Calculated properties

compound & space group & method & net spin moment [μ_B/atom] \\
\hline
monoclinic V3MnAu4O12 & Cm, No. 8 & PBE+U & 0.2 \\